cuprite (dicopper oxide), (311) surface plane, 3.8 Å thin film | HISS | computed direct gap Eg,dir 1.903 eV [measured: bulk Cu2O (Pn-3m): band gap = 2.0 eV (0 K)]
AsP5, nanosheet | HSE06 (remark: doubtful) | EA 3.85 eV
monoclinic iron(II) niobate(001) [C2/m], 17.9 Å thin film | r²SCAN+rVV10 | EA 2.98 eV
Mg2Zn2Al, slab model of the (100) surface, approximately 13 Å thick, indexed in the ordered unit cell, with Ca on the outermost Mg sites | r²SCAN | computed energy band gap 0.00 eV
tetragonal SrCaCuSb [I-4m2] | r²SCAN | elastic-constant Debye temperature TD 234.1 K
trigonal Mg2Al2S3Te2 [P-3m1], nanosheet, 2-layer slab | HSE06+D3 | average nearest-neighbour interatomic distance 2.419 angstrom | out-of-plane distance between the outermost atoms 28.45 angstrom | average interlayer distance d 16.08 angstrom
NiCu5Al4 [P3m1], Sn substituting for Al (site 1 of 4), 25% Sn | r²SCAN (remark: doubtful: the cells may be in different spin or electronic states, so their differences needn't come from the stated change) | near-Fermi-level density of states (DOS, window half-width ≈ 0.4 eV) 0.448 states/eV per atom
trigonal ordered Ga0.875Al0.125As [P3m1] | HSE06 | computed largest Eg near the Fermi energy 1.516 eV | computed ε(lowest unoccupied) − ε(highest occupied) 1.516 eV
monoclinic ordered Sn0.2Ge0.4Si0.4 [C2/m] | PBEsol (remark: doubtful: the gap is so narrow that the bands may be crossed or inverted) | computed direct gap Eg,dir 0.151 eV
phi-AgIn2 [I4/mcm], Ag-site Bi, substituted fraction x = 1/8 | PBEsol | energy of substitution 0.94 eV
cubic NiAgAl2 [Fm-3m] | PBEsol | near-Fermi-level density of states (DOS, window half-width ≈ 0.4 eV) 0.264 states/eV per atom | mixing energy relative to NiAl and AgAl in the Pm-3m structure 41.07 meV/atom
trigonal Pt2AuZn7 [P3m1] | PBEsol | compression modulus 120 GPa